Within r²SCAN molecular dynamics, one impact of a neutral 50 eV Ar atom on initially bare monoclinic HfO2(-111), after adding 10.7 HF per nm² (incident along the normal, on a line that passes 1.26 Å from H 0.3 Å below the top and 1.79 Å from F 0.2 Å below the top, slab at 0 K, depths below the host's highest atom, negative above it) (remark: the total energy wasn't well conserved; one trajectory, not a mean) is found to have a slab kinetic energy at 26.6 fs of 8.54 eV, a slab kinetic energy at 27.8 fs of 10.73 eV, a slab kinetic energy at 47.2 fs of 24.63 eV, a slab kinetic energy at 75 fs of 19.79 eV, a slab kinetic energy at 107.6 fs of 17.58 eV and a slab kinetic energy at 129.6 fs of 12.94 eV.
One impact of a neutral 5 eV Cl atom on reconstructed F-terminated amorphous SiO$_2$ (incident along the normal, on a line that passes 0.56 Å from F 1.4 Å below the top and 0.92 Å from Si 2.3 Å below the top, slab at 0 K, depths below the host's highest atom, negative above it) was studied in r²SCAN molecular dynamics (remark: the total energy wasn't well conserved; one trajectory, not a mean; a learned potential made the glass), where its slab kinetic energy at 394.2 fs equals 1.33 eV.
Within r²SCAN molecular dynamics, one impact of a neutral 25 eV Ar atom on clean W(110) dosed with 14.2 F atoms per nm² (incident along the normal, aimed at a point 0.1 Å from the highest atom, which is F, on a line that passes 0.08 Å from F 1.6 Å above the top and 1.37 Å from W at the top, slab at 0 K, depths below the host's highest atom, negative above it) (remark: one trajectory, not a mean) is found to have a slab kinetic energy at 79.3 fs of 10.93 eV, a slab kinetic energy at 106.2 fs of 9.13 eV, a slab kinetic energy at 132.3 fs of 6.35 eV, a slab kinetic energy at 158.2 fs of 7.25 eV, a slab kinetic energy at 200.7 fs of 8.01 eV and a slab kinetic energy at 370.7 fs of 5.32 eV.
One impact of a neutral 25 eV Ar atom on Si(100)-(2×1), with one Cl on each dimer atom, after 6.8 exchanges per nm² of Cl for F (incident along the normal, aimed at a point 0.1 Å from the highest Si atom, on a line that passes 0.59 Å from F 1.5 Å above the top and 0.10 Å from Si at the top, slab at 0 K, depths below the host's highest atom, negative above it) was studied in r²SCAN molecular dynamics (remark: one trajectory, not a mean), where its slab kinetic energy at 374.2 fs equals 6.63 eV.
One impact of a neutral 50 eV Ar atom on bare Ru(0001) slab (incident along the normal, on a line that passes 0.77 Å from Ru at the top and 1.30 Å from Ru 2.0 Å below the top, slab at 0 K, depths below the host's highest atom, negative above it) was studied in r²SCAN molecular dynamics (remark: one trajectory, not a mean), where its slab kinetic energy at 0.8 fs equals 0.00 eV, its slab kinetic energy at 5 fs equals 0.00 eV, its slab kinetic energy at 9.2 fs equals 0.00 eV, its slab kinetic energy at 13.4 fs equals 0.00 eV, its slab kinetic energy at 17.8 fs equals 0.23 eV and its slab kinetic energy at 22 fs equals 6.55 eV.